DFT results

| crystal | space group | method | result |
|---|---|---|---|
| ordered W0.5Mo0.5TeSe | P-6m2 | r2SCAN+rVV10 | m_h (∥ ab) 0.55 m_0; m_h* (∥ c) 8.7 m_0 |
| Cs2SnBr5F | I4mm | r2SCAN+rVV10 | m_h (∥ ab) 0.94 m_0 |
| Al1 F5 Hg1 | Immm | r²SCAN | hole effective mass along the a axis 3.0 m_0; b-axis hole effective mass 7.1 m_0; m_h* (∥ c) 37 m_0 |
| LiNd5S8 | I-4 | r²SCAN | m_h (∥ ab) 0.82 m_0; m_h* (∥ c) 3.6 m_0 |
| NiRhTaO6 | P42nm | r2SCAN+U | m_h (∥ ab) 7.1 m_0; m_h* (∥ c) 2.1 m_0 |
| Cs1 Gd1 S4 | P4/nbm | r2SCAN+rVV10 | m_h (∥ ab) 0.38 m_0 |
| C18H20N2O6S2 | C2 | r2SCAN+rVV10 | hole effective mass at 8° from the c axis 14 m_0 |
| RbAcVS4 | P21/m | r2SCAN+rVV10 | m_h at 6° to [100] 2.1 m_0; b-axis hole effective mass 18 m_0; m* of holes at 6° from the normal to (001) 22 m_0 |
| alpha-BaTi(PO4)2 | - | r²SCAN | b-axis hole effective mass 1.4 m_0; hole effective mass at 34° from the c axis 2.7 m_0; hole eff. mass (34° from bc-plane normal) 23 m_0 |
| Ba3 Gd1 Lu1 S6 | R-3c | r2SCAN+rVV10 | m_h (∥ ab) 2.4 m_0; m_h* (∥ c) 2.0 m_0 |
| Cs1 H3 Ni1 | P6_3/mmc | r²SCAN | m_h (∥ ab) 4.0 m_0; m_h* (∥ c) 0.72 m_0 |
| As2 Br1 O10 Y5 | C2/m | r²SCAN | m_h at 2° to [100] 2.4 m_0; m* of holes at 2° from the normal to (001) 13 m_0; b-axis hole effective mass 14 m_0 |
| Bi1 F6 Mn1 Na1 | P-31c | r2SCAN+U | m_h (∥ ab) 14 m_0; m_h* (∥ c) 5.3 m_0 |
| Na5OI2Br | Immm | r2SCAN+rVV10 | hole effective mass along the a axis 2.6 m_0; m_h* (∥ c) 23 m_0; b-axis hole effective mass 36 m_0 |
| Se4 Sr1 Tb2 | Pnma | r2SCAN+rVV10 | hole effective mass along the a axis 0.36 m_0; m_h* (∥ c) 1.2 m_0; b-axis hole effective mass 2.0 m_0 |
| ordered Na0.5Li0.5PrTe2 | P2/m | r2SCAN+rVV10 | hole effective mass perpendicular to the bc plane 0.30 m_0; m_h* (∥ c) 1.5 m_0; b-axis hole effective mass 1.5 m_0 |
| C12H11BrN2O2 | P-1 | r2SCAN+rVV10 | hole effective mass at 5° from the c axis 2.0 m_0; m_h* (9° from b) 15 m_0; hole eff. mass (8° from bc-plane normal) 22 m_0 |
| Al1 Bi1 Ca1 O4 | Cmcm | r²SCAN | m_h* (∥ c) 0.35 m_0; b-axis hole effective mass 1.5 m_0; hole effective mass along the a axis 5.8 m_0 |
| Cd2 F8 Sr1 Zn1 | P-1 | r²SCAN | hole effective mass at 22° from [1−10] 6.5 m_0; hole effective mass at 24° from [110] 7.5 m_0; hole effective mass at 19° from [111] 15 m_0 |
| Cl5 Fe1 Pb1 | C2/c | r2SCAN+U+rVV10 | m_h* (∥ c) 0.23 m_0; hole effective mass perpendicular to the bc plane 4.2 m_0; b-axis hole effective mass 18 m_0 |
| Cl9 Cr2 Pb1 Rb3 | C2 | r2SCAN+U+rVV10 | b-axis hole effective mass 1.3 m_0; m* of holes at 8° from the normal to (001) 1.4 m_0; m_h at 8° to [100] 3.0 m_0 |
| Dy1 Na3 Nd2 Te6 | C2/m | r2SCAN+rVV10 | hole effective mass along the a axis 0.43 m_0; b-axis hole effective mass 0.43 m_0; out-of-plane hole effective mass (⊥ ab) 1.8 m_0 |
| ZnInF4 | P1 | r²SCAN | hole effective mass at 11° from [1−10] 2.2 m_0; hole effective mass at 11° from [110] 3.3 m_0; m* of holes at 5° from the normal to (001) 35 m_0 |
| N2 O11 Sr2 Ti6 | Cm | r²SCAN | b-axis hole effective mass 3.8 m_0; m* of holes at 25° from the normal to (001) 48 m_0 |